DFT results

Crystal; System; Functional; Remark; Result
amorphous In-Ga-Zn oxide (In:Ga:Zn = 1:1:4); "O vacancy (charge +1; the missing O was bonded to 1 In, 1 Ga and 2 Zn; nearest metals Ga at 1.8 Å, Zn at 2.0 Å, In at 2.5 Å, Zn at 2.6 Å and Ga at 3.2 Å)"; LAK on r2SCAN geometries; "not checked against measurements; a learned potential made the glass; this form is never the stable one in HSE06"; "rms width of the whole ESR spectrum from In, Ga and H hyperfine coupling 61.8 mT; rms width of the whole ESR spectrum from In, Ga and H hyperfine coupling with the dominant nucleus omitted 5.1 mT; normalized participation ratio of the spin density (~160-atom cell) 0.054"
amorphous Ga-Zn mixed oxide with a molar Ga-to-Zn ratio of 5:1; "interstitial H (charge 0; as H on metal; nearest metals Zn at 1.9 Å, Ga at 1.9 Å, Ga at 2.2 Å, Ga at 2.9 Å and Zn at 2.9 Å)"; HSE06 on r2SCAN geometries; "not checked against measurements; a learned potential made the glass; this form is never the stable one in HSE06"; "rms width of the whole ESR spectrum from In, Ga and H hyperfine coupling 20.3 mT; rms width of the whole ESR spectrum from In, Ga and H hyperfine coupling with the dominant nucleus omitted 4.5 mT; normalized participation ratio of the spin density (~170-atom cell) 0.029"